Within SCAN, PdAuSn in F-43m is found to have a volume of 20 Å³ per atom.
Within SevenNet-l3i5 (machine-learned potential), HfN (hafnium nitride) in P-62m (+1.5% biaxial strain parallel to (0001)) is found to have an energy relative to the unstrained cell of 8.622 meV/atom and a mean in-plane stress, positive in tension of 6.993 GPa.
Sr6SbP5 in P31m was studied in hybrid DFT (HSE06), where its calculated band gap equals 1.0 eV.
Within PET-OMAD-S (machine-learned potential), PbCd4S3Se2 in R3m is found to have a volume of 28 Å³ per atom.